First-principles data

crystal & system & functional & remark & relative contribution of the named vibration to the band [%] \\
\hline
amorphous SiO2 with 4.1 Si-CH3 per nm² & band of the rock of CH3 bonded to Si (mixed with the motion of the slab's own bonds; the higher in wavenumber of 2 such; 11 modes per cell), 1.5 nm² cell & r2SCAN+rVV10 & one small patch, and a learned potential made the glass; less sure, as it couples to atoms that were held & 68 \\
(NH₂ + H)/Si(100)-(2×1) with one pair on every dimer and all pairs oriented alike along the row & band of the antisymmetric Hf-Cl stretch of Cl bonded to Hf (mixed with the motion of the slab's own bonds; one mode per cell) at the reacting site after the step N-H* + HfCl4 → N-HfCl3* + HCl, supercell cross-section 1.2 nm² & r2SCAN+rVV10 & the product may have lower forms; less sure, as it couples to atoms that were held & 61 \\